Simulation summary

DFT (PBEsol) predicts that GaN, layered hexagonal, buckling suppressed by constraint, La dopant on 33.3% of cation sites (clamped to the wurtzite phase's (0001) plane at +3% biaxial strain, one quasi-random Ga32La16N48 cell) (remark: not checked against measurements) has a lattice parameter a of 3.534 Å and a cell parameter c of 5.442 Å.